Simulation summary

hexagonal Br6 Mo1 Rb3 [P6₃22] by r2SCAN+rVV10 => largest atomic moment 2.20 μB, magnetisation 0.00 T, lead of parallel spins over the best other order -2 meV per magnetic atom
hexagonal Bi3 Ni1 Tl1 [P6₃/mmc] by DFT (r2SCAN) => magnetic moment 0.00 μB/atom
Li2S2 [Pnnm] by hybrid DFT (HSE06) => computed least direct gap 3.26 eV
LaRhAs [P63/mmc] by DFT (r2SCAN) => shear modulus 26 GPa, Young's modulus 72 GPa
tetragonal Cr1 O4 V2 [I4₁md] by DFT (r2SCAN) => largest atomic moment 2.37 μB, magnetisation 0.00 T
LiMgPtSn [F-43m] by DFT-PBE => density 8.36 g/cm³, energy above competing phases -51 meV/atom, cohesive energy 3.61 eV/atom, states at Fermi level 0.28 per eV per atom
orthorhombic Ba3 In2 O4 S2 [Amm2] by r2SCAN+rVV10 => formation energy -2.13 eV/atom
orthorhombic B2 La2 Rh3 [Cmcm], spin polarization neglected by DFT (r2SCAN) => density 8.33 g/cm³, cohesive energy 5.87 eV/atom, states at Fermi level 0.48 per eV per atom
Sr2BN2Br [R-3m] by DFT (r2SCAN) => computed band gap 2.84 eV
LiYTe2 [P-421m] by r2SCAN+rVV10 => volume 29.8 Å³/atom
rhombohedral Au1 Ba3 [R3̄c] by DFT (r2SCAN) => formation energy -0.43 eV/atom
cubic B6 Nb1 [Pm3̄m] by DFT-PBE => density 3.87 g/cm³, energy above competing phases 689 meV/atom, cohesive energy 5.98 eV/atom, states at Fermi level 0.42 per eV per atom
monoclinic Cl2 I2 Mn1 Ti1 [P2/m] by r2SCAN+U+rVV10 => magnetic moment 0.00 μB/atom
tetragonal Cl1 Cr2 Cu1 Se3 [P4₁] by DFT (r2SCAN) => computed least direct gap 0.75 eV
rhombohedral C2 Gd1 Ta1 [R3̄m] by DFT (r2SCAN) => volume 13.4 Å³/atom
monoclinic As1 At3 Cd3 [Pm] by r2SCAN+rVV10 => formation energy -0.38 eV/atom
LaZnSi [I41md] by DFT (r2SCAN) => magnetic moment 0.10 μB/atom
monoclinic As2 Fe3 O11 Tl3 [C2] by DFT (r2SCAN) => volume 16.5 Å³/atom
Cs4O(CO3) [Cmc21] by hybrid DFT (HSE06) => computed least direct gap 2.65 eV
tetragonal Ba2 Hf1 O6 Sn1 [I4/mmm] by G₀W₀@r2SCAN => computed excess of the least direct gap over the band gap by G0W0, before the exciton 0.06 eV
rhombohedral Mg1 O3 V1 [R3̄] by DFT (r2SCAN) => computed band gap 0.84 eV
orthorhombic Cu1 Pd1 Ti2 [Pmmn] by DFT-PBE => formation energy -0.31 eV/atom
monoclinic Co2 O6 Sr1 Y1 [Cm] by DFT (r2SCAN) => formation energy -2.23 eV/atom
tetragonal Cd2 Si1 Te4 [I4̄] by DFT (r2SCAN) => magnetic moment 0.00 μB/atom
1T-PdTe₂ by vdW-DF-cx => density 8.29 g/cm³, energy above competing phases -45 meV/atom, states at Fermi level 0.50 per eV per atom [measured: density = 8.29 g/cm³ (CdI2 type, polycrystal)]
rhombohedral Ba1 S8 Ti6 [R3̄] by DFT-PBE => magnetic moment 0.20 μB/atom
Co3ZrTa2Te4 [P3m1] by r2SCAN+rVV10 => magnetic moment 0.00 μB/atom
cubic Cl6 Cs1 Mn2 [Fd3̄m] by DFT-PBE => largest atomic moment 3.98 μB, magnetisation 0.40 T, size of the spin polarisation at Fermi level 100 %, lead of parallel spins over the best other order 29 meV per magnetic atom
orthorhombic Ag3 Sb1 [Pmma] by DFT (r2SCAN) => density 9.40 g/cm³, cohesive energy 2.71 eV/atom, states at Fermi level 0.309 per eV per atom [measured: Ag3 Sb1 (dyscrasite): density = 9.74 g/cm³ (given as specific gravity)]
tetragonal Ru1 Sb2 Zr5 [I4/mcm] by DFT (r2SCAN) => density 7.66 g/cm³, energy above competing phases 74 meV/atom, cohesive energy 5.64 eV/atom, states at Fermi level 0.96 per eV per atom
tetragonal Be2 Pt1 S3 [P4̄m2] by DFT (r2SCAN) => density 5.40 g/cm³, energy above competing phases 5 meV/atom, cohesive energy 4.68 eV/atom
orthorhombic Cs3 Fe1 O4 [Fmm2] by r2SCAN+U => largest atomic moment 2.32 μB, magnetisation 0.00 T, lead of parallel spins over the best other order -1 meV per magnetic atom